ordered SnTe₀.₂₅S₀.₇₅ [Pm, monoclinic] by r²SCAN+rVV10 → average Sn Bader charge 0.91 e, average Te Bader charge -0.66 e, average S Bader charge -1.00 e
Cr1 La1 O6 Sb1 [Cc, monoclinic] by r²SCAN+U → average La Bader charge 2.31 e, average Cr Bader charge 2.10 e, average Sb Bader charge 3.05 e, average O Bader charge -1.24 e